Compound & Symmetry & System & Theory & Wavenumber of the lowest-lying optical phonon at the Brillouin zone centre (negative if imaginary) [cm⁻¹] \\
\hline
PtTa$_4$ & No. 166 & - & GGA-PBEsol & 93.60 \\
HfSrF$_6$ & No. 166 & - & SevenNet-0 (machine-learned potential) & -25.49 \\
L21 AlCu$_2$Ti & - & +1% biaxial strain parallel to (110) & EAM (force field) & 143.7 \\
ZrSc$_2$Mg & No. 123 & - & HSE & 145.6 \\
BiCu$_2$LiS$_4$ & No. 121 & -0.75% biaxial strain parallel to (001) & HSE & 68.81 \\
ZnAu$_2$Sr$_2$Si$_5$ & No. 38 & uniaxial [100] strain of -0.5% & GGA-PBEsol & 68.50 \\
B2Al3N3P2 & R3m & - & r²SCAN & 102.5 \\
SnSi$_2$Ge$_3$ & No. 8 & (001) in-plane biaxial strain of +2%, no out-of-plane cell relaxation & r²SCAN & 75.40 \\